formula & symmetry & functional & phonon free energy at 50 K [meV atom⁻¹] & phonon free energy at 100 K [meV atom⁻¹] & phonon free energy at 200 K [meV atom⁻¹] & phonon free energy at 298 K [meV atom⁻¹] & phonon free energy at 600 K [meV atom⁻¹] & phonon free energy at 1000 K [meV atom⁻¹] \\
\hline
CsPO$_{2}$N$_{2}$H$_{4}$ & No. 96 & r2SCAN & 178 & 176 & 166 & 152 & 83 & -51 \\
Sr6NiRu2O12 & C2/m & r²SCAN+U & 55 & 53 & 41 & 21 & -79 & -269 \\
CaGeSe$_{2}$ & No. 31 & r²SCAN+rVV10 & 24 & 18 & -5 & -41 & -193 & -454 \\
σ-Nb$_{2}$Al & - & r2SCAN & 39 & 37 & 23 & -1 & -117 & -329 \\